Calculated properties

crystal, space group, method, remark, E_f [eV per atom]
GaAlBa3GeSi, Cc, DFT (PBEsol), -, -0.49
AgCs2Cl, Cmcm, DFT (PBEsol), -, -0.94
Cd8S6TeSe, Pm, SCAN, doubtful: it includes the strain energy of another functional's geometry, -0.70
Ga4PtIr3, P4/mmm, r2SCAN+SOC, doubtful: it includes the strain energy of another functional's geometry, -0.42
CaY2O2, I4/mmm, hybrid DFT (HSE06), doubtful: it includes the strain energy of another functional's geometry, -2.44
Pd2SrBaTe2, Pc, MACE-MPA-0 (machine-learned potential), -, -1.18
NiTiSi, P-62m, BEEF-vdW, doubtful: it includes the strain energy of another functional's geometry, -0.78
CoAg, P-3m1, DFT (PBEsol), -, 0.25
Cd4S3Se, Pmn21, DFT (PBEsol), -, -0.62
Cu2TiGe, P4/mmm, SevenNet-l3i5 (machine-learned potential), -, -0.19
HgAgSI, Pmma, DFT (PBEsol), doubtful: it relaxed to a cell whose proportions differ from the given one's by over 8%, -0.29
NiFeCaAs2, I-4m2, WC, not the ground state; doubtful: it includes the strain energy of another functional's geometry, -0.58
Ir3Co3Nb2, Fmmm, DFT (LDA), doubtful: it includes the strain energy of another functional's geometry, -0.42
CuLa3O6, P2/m, DFT (LDA), doubtful: it includes the strain energy of another functional's geometry, -2.95
Sc4PAsSb2, Imma, DFT (PBEsol), -, -1.18
TaPd9Sb2, P4/mmm, hybrid DFT (HSE06), -, -0.57
GaIr2Ta, I4/mmm, DFT (r2SCAN), -, -0.66
ScAsTe, Pnma, MACE-MPA-0 (machine-learned potential), -, -0.96
Cu2MgSe2, R-3m, MS2, doubtful: it includes the strain energy of another functional's geometry, -0.49
InScY2N4, Pmm2, DFT (r2SCAN), -, -1.47
Co2CuSn4, R-3m, vdW-DF-C09, doubtful: it includes the strain energy of another functional's geometry, 0.01
In8PtPd3Zr4, I4/mmm, DFT (r2SCAN), -, -0.52
Mg2CdO3, Cmc2_1, DFT (PBEsol), -, -2.14
NaLiAg4Cl6, Cmmm, MS-PBEl, -, -0.81
Hf3ZrSe12, Cm, PET-MAD-S 1.6 (machine-learned potential), doubtful: it includes the strain energy of another functional's geometry, -1.18
AgPd4Ca2Sb3, P-4m2, hybrid DFT (HSE06), doubtful: it includes the strain energy of another functional's geometry, -0.80
Cd2Hg2SiGeSe8, C2, WC, -, -0.41
Ga4SeS3, C2/m, rVV10, -, -0.70
Cu12IrNi, P-1, r2SCAN+rVV10, -, 0.03
GaGe2Sb, I-42d, DFT (LDA), doubtful: it includes the strain energy of another functional's geometry, 0.04
Zn3CdSe3Te, P3m1, DFT (PBEsol), -, -0.53
TiW2SiC4, P3m1, DFT (LDA), doubtful: it includes the strain energy of another functional's geometry, 0.21